r2SCAN predicts that Ag3In2Sc4 (C2/m, No. 12) has an interband ε2 (3 eV) of 10 and an interband ε2 (5 eV) of 10.
r2SCAN+U gives FeNbNi2O6 (R3, No. 146) a shear modulus of 76.8 GPa, a Young's modulus of 203 GPa, a Poisson ratio of 0.32, a density of 5.75 g/cm³, a hydrostatic bulk modulus of 192 GPa and a universal anisotropy index of 0.09.
r2SCAN gives AuNb5Rh6 (Immm, No. 71) a nearest neighbours (Nb–Rh) of 2.70 Å, a nearest neighbours (Nb–Nb) of 2.76 Å and a nearest neighbours (Rh–Au) of 2.76 Å.
r2SCAN+U predicts that F8Rb3W (Cmc21, No. 36) has an energy of formation of -3.00 eV per atom.
r2SCAN shifted to the HSE06 gap predicts that Cu2MnS2SnTe2 (C2, No. 5) has a calculated onset above band gap of 0.03 eV, an onset of direct absorption at 10 per μm of 1.59 eV, a direct absorption at 589 nm of 17 per μm and an efficiency of an ideal solar cell 0.5 μm thick by direct absorption of 30.1 %.
r2SCAN predicts that LaNi2As2 (P4/nmm) has a unscreened plasma energy of free electrons of 3.69 eV, a least unscreened plasma energy over polarisations of 2.82 eV, a lowest plasmon of 16.15 eV, a sunlight absorbed by an opaque piece of 47 %, a daylight through a 10 nm film of 30 % and a width of hyperbolic range of 0.00 eV.
r2SCAN predicts that Li4Np3S8Y (R-3m, No. 166) has a hole mass (in the ab plane) of 0.67 m_e and a hole mass (along c) of 22 m_e.
r2SCAN predicts that Ba2Pd6Sb (C2/m, No. 12) has an energy of formation of -0.56 eV per atom.
r2SCAN predicts that AgCu2Mg (Pmmn, No. 59) (remark: metallic, and in good metals electrons carry most of the heat) has a bulk over shear modulus of 3.35, a longitudinal sound speed of 4.36 km/s, a transverse sound speed of 2.02 km/s, a mean sound speed of 2.27 km/s, a Debye temperature of 277 K and a minimum lattice thermal conductivity of 0.79 W/(m K).
r2SCAN gives ordered VW1.5Mo1.5 (Immm, No. 71) a width of hyperbolic range of 0.00 eV and a mean interband ε2 from 800 to 2500 nm of 39.
r2SCAN predicts that C3Gd2O9 (I213, No. 199) has an energy above hull of 0.0 meV/atom, a cohesive energy of 6.43 eV/atom and a density of 4.18 g/cm³.
r2SCAN gives AsLa2P3Rh4 (P-4m2, No. 115) a band centre from the Fermi level (filled shells, As 4s) of -11.96 eV, an electrons per atom (filled shells, As 4p) of 3.3, a band centre from the Fermi level (filled shells, As 4p) of -4.46 eV, an electrons per atom (filled shells, P 3p) of 3.5 and a band centre from the Fermi level (filled shells, P 3p) of -4.40 eV.